At the r²SCAN+U level, TaNi₂Bi₃O₉ in P3̄m1, no. 164 shows a net spin moment of 0.00 μ_B/atom.
At the r²SCAN+rVV10 level, Cs3MnBr5 in Cmcm shows a net spin moment of 0.00 μ_B/atom.
According to HSEsol, Na₂GeN₂ in P4̄m2, no. 115 has a net spin moment of 0.00 μ_B/atom.
At the r2SCAN level, GaTi₃B₂ in Pmm2, no. 25 shows a net spin moment of 0.00 μ_B/atom.
According to r2SCAN, Re₂BiO₆ in C2/c, no. 15 has a net spin moment of 0.00 μ_B/atom.
At the r2SCAN level, CeCo4B4 in P42/nmc shows a net spin moment of 0.00 μ_B/atom.
At the HSEsol level, SnCu₂Tl₂S₄ in C222, no. 21 shows a net spin moment of 0.00 μ_B/atom.
According to r2SCAN, MnEuSbH in P4/nmm, no. 129 has a net spin moment of 0.00 μ_B/atom.